Calculated properties

tetragonal BeP2 (space group P4_12_12), hole-type charge carriers
functional: HSE06 + spin-orbit coupling
Seebeck coefficient at 300 K (doping 1e+18 per cm³): 531 μV/K
Seebeck coefficient at 300 K (doping 1e+19 per cm³): 334 μV/K
Seebeck coefficient at 300 K (doping 1e+20 per cm³): 151 μV/K
Seebeck coefficient at 300 K (doping 1e+21 per cm³): 47 μV/K

trigonal CaTiTeO6 (space group P312), free carriers (electrons)
functional: HSE06 + spin-orbit coupling
Seebeck coefficient at 300 K (doping 1e+18 per cm³): -486 μV/K
Seebeck coefficient at 300 K (doping 1e+19 per cm³): -291 μV/K
Seebeck coefficient at 300 K (doping 1e+20 per cm³): -121 μV/K
Seebeck coefficient at 300 K (doping 1e+21 per cm³): -36 μV/K